First-principles data

- RaBaSiSeS₃ (#62): r2SCAN+rVV10 ΔEf -1.85 eV/atom
- TaBeB₂ (#62): r²SCAN ΔEf -0.52 eV/atom
- ZrTa₂CoB₆ (#38): r²SCAN ΔEf -0.70 eV/atom
- RbPt₂CdIn (#119): r²SCAN ΔEf -0.33 eV/atom
- Hf₃TaB₄ (#25): r²SCAN ΔEf -0.79 eV/atom
- MgZrPd₂ (#225): r²SCAN ΔEf -0.70 eV/atom
- La₂Y₄Os₉Al₃ (#166): r²SCAN ΔEf -0.32 eV/atom
- KSbF₆ (#163): HSE06 ΔEf -2.66 eV/atom